Simulation summary

With r²SCAN, we obtain for BiMgTaO5 (space group Pbca) a quadrupole coupling size (Mg) of 6.94 MHz, a highest NQR line (Mg) of 2.02 MHz, a field gradient Vzz (Ta) of -11.5 ×10²¹ V/m², a field gradient's asymmetry (Ta) of 0.75, a quadrupole coupling size (Ta) of 883 MHz and a highest NQR line (Ta) of 178 MHz.
With HSE06, we obtain for CuCdF4 (space group I4/mcm) a sizes of the largest moments within atomic spheres (Cu) of 0.81 μB.
Calculations on tetragonal RbSrUO4 (space group I4mm, #107) with HSE06 yield a calculated band gap of 3.69 eV.
Calculations on orthorhombic Yb(CO3)(OH) (space group P2_12_12_1, #19) with HSE06 yield a calculated band gap of 4.48 eV.
With r2SCAN+U, we obtain for CaFeSbO5 (space group C2/c) an electron density of states mass of 2.7 m_e, an effective density of conduction states at 300 K of 1.1e+20 per cm³, a distance to the next conduction band of its spin of 0.12 eV, a hole mass of 3.4 m_e, a hole density of states mass of 3.6 m_e and an effective density of valence states at 300 K of 1.7e+20 per cm³.
Calculations on rhombohedral Y3Rh4Sn (space group R-3m, #166) with r²SCAN yield a field gradient Vzz (Sn) of -0.93 ×10²¹ V/m² and a field gradient's asymmetry (Sn) of 0.00.
Calculations on monoclinic MnSiF6 (space group P2_1/c, #14) with r2SCAN+U yield a nearest neighbours (Si–F) of 1.69 Å and a nearest neighbours (Mn–F) of 2.12 Å.
With r²SCAN, we obtain for AuSc2NpO8 (space group C2/m) an energy above hull of 71 meV/atom, a cohesive energy of 5.80 eV/atom, a density of 6.97 g/cm³ and a formation energy with spin-orbit coupling of -2.626 eV/atom.
Calculations on BaIr2Si2 (space group P21/c) with r²SCAN yield an elastic constant (C11) of 205 GPa, an elastic constant (C12) of 109 GPa, an elastic constant (C13) of 93.7 GPa, an elastic constant (C22) of 154 GPa, an elastic constant (C23) of 109 GPa and an elastic constant (C33) of 185 GPa.
Calculations on Sr3YRhO6 (space group R-3c) with r2SCAN shifted to the HSE06 gap yield an onset of direct absorption at 1 per μm of 4.19 eV, a calculated onset above band gap of 0.11 eV, an onset of direct absorption at 10 per μm of 4.41 eV, a direct absorption at 589 nm of 0.00 per μm and an efficiency of an ideal solar cell 0.5 μm thick by direct absorption of 0.0 %.
Calculations on tetragonal Sr5Rh2Ag (space group I4/mcm, #140) with r²SCAN yield a unscreened plasma energy of free electrons of 2.15 eV, a least unscreened plasma energy over polarisations of 2.07 eV, a lowest plasmon of 5.91 eV, a plasmonic quality −ε1/ε2 at 633 nm of 0.14, a sunlight absorbed by an opaque piece of 46 % and a daylight through a 10 nm film of 33 %.
Calculations on rhombohedral K3Bi3SnTe8 (space group R-3m, #166) with r2SCAN+rVV10 yield a mean Bader basin volume (K) of 23.3 Å³, a mean Bader basin volume (Bi) of 26.4 Å³, a mean Bader basin volume (Sn) of 21.2 Å³ and a mean Bader basin volume (Te) of 47.8 Å³.
Calculations on hexagonal GdPdSb (space group P6_3mc, #186) with r²SCAN yield a resistivity times mean free path along worst axis of 160 ×10⁻¹⁶ Ω m².
Calculations on Y4SbAs2Te (space group P2/m) with r2SCAN+rVV10 yield a colour CIELAB (L*) of 64, a colour CIELAB (a*) of 0.00, a colour CIELAB (b*) of -3 and a colour CIELAB (C*) of 3.
Calculations on monoclinic Rb2InHCl6 (space group Cm, #8) with r2SCAN+rVV10 yield an electron mass (at 4° from the normal to the bc plane) of 0.48 m_e, an electron mass (along b) of 0.69 m_e and an electron mass (at 4° from c) of 0.81 m_e.
With r²SCAN, we obtain for Sr2Cu4Al5 (space group Fmmm) a quadrupole coupling size (Cu) of 10.2 MHz and a highest NQR line (Cu) of 5.44 MHz.